Simulation summary

r²SCAN run on HfTi₂Ru₄Al (Pmmm) finished: electronic DOS in a window of about ±0.4 eV centered on the Fermi energy = 0.365 states/eV per atom, G_VRH = 109.2 GPa, modulus of elasticity (Hill average) = 281.3 GPa, energy relative to the composition-weighted average of Hf₃Ru₄Al and Ti₃Ru₄Al in their Pmmm forms = 25.32 meV per atom, Poisson's ratio from the Hill-averaged bulk and shear moduli = 0.288, longitudinal sound speed in the polycrystalline material = 6.085 km s⁻¹
DFT-LDA run on ordered Sn₀.₈Ge₀.₂S₀.₉Se₀.₁ (P1), point defect Ge_{S}⁰ (site 7 of 9), 40-atom supercell, elemental reference states (remark: doubtful: it includes the strain energy of another functional's geometry) finished: formation energy E_f = 1.96 eV
mBEEF run on Zr₅Pb₃Sb (P6₃/mcm), point defect In_{Pb}, site fraction 1/12 finished: electronic DOS in a window of about ±0.4 eV centered on the Fermi energy = 0.525 states/eV per atom
r²SCAN run on Mn₂₁Au₂C₆ (R3m), far configuration (remark: doubtful) finished: electronic DOS in a window of about ±0.4 eV centered on the Fermi energy = 0.840 states/eV per atom, electron spin polarization in an energy window around EF = 13.14 %, total spin magnetic moment of the cell = 22.69 μB, largest atomic spin magnetic moment = 3.518 μB
GGA-PBEsol run on RbLaTl2Br6 (R3), Sr substituting for Rb, 1 in 4 finished: total spin magnetic moment of the cell = 1 μB, largest atomic spin magnetic moment = 0.130 μB
PET-OMat-S (machine-learned potential) run on Rh₄Ni (Immm) finished: formation energy per atom = 0.02 eV/atom
PBEsol+DMFT run on NbPtS₃Se (Pm) finished: largest paramagnetic-state d-shell local moment at long times = 0.137 μB, instantaneous d-shell moment (maximum over sites) = 1.671 μB, quasiparticle mass enhancement = 1.069
AM05 run on V₂Te₃ (R3̄) (remark: not the ground state; doubtful: it includes the strain energy of another functional's geometry) finished: formation energy per atom = -0.27 eV/atom
rev-vdW-DF2 run on TaPtTe₅ (Cmcm), two-dimensional crystal, 2L finished: electronic DOS in a window of about ±0.2 eV centered on the Fermi energy = 0.274 states/eV per atom
rev-vdW-DF2 run on Sr₂Ag₄Zn₃In (P4̄m2), point defect V_{Zn}⁰ (4-fold site), 30-atom simulation cell finished: electronic DOS in a window of about ±0.4 eV centered on the Fermi energy = 0.472 states/eV per atom
HSE run on α-diniobium carbide (Pnma) finished: V/N = 13.8 Å^3/atom
r²SCAN run on TaCo3 (I4/mmm), Nb substituting for Ta, 1 in 8 finished: unit cell dimension a = 3.608 Å, cell length c = 7.437 Å, mean distance between the dopant and its 12 nearest neighbours = 2.578 Å, change in average atomic volume = 0.057 %
TPSS run on MgSnN2 (I-42d), (110) surface, 8.5 Å film finished: valence band maximum below the vacuum level = 5.06 eV
r²SCAN run on InAl₂B₂As₅ (Cm), point defect Cd_{Al} (site 2 of 2), site fraction 1/6 finished: unit cell dimension a = 6.596 Å, length of lattice vector b = 3.808 Å, cell length c = 16.40 Å, mean distance between the dopant and its 4 nearest neighbours = 2.533 Å, change in average atomic volume = 0.788 %
HSE run on BaMg₂PtSi (I4mm), point defect V_{Mg}⁰, 25-atom simulation cell (remark: doubtful: the average over energy may be far from the value at the Fermi level itself, and can even change the other way) finished: electronic DOS in a window of about ±0.4 eV centered on the Fermi energy = 0.386 states/eV per atom
r²SCAN run on CrSnO₂ (R3̄m), point defect S_{O}, site fraction 1/14 finished: ΔE_sub = 3.10 eV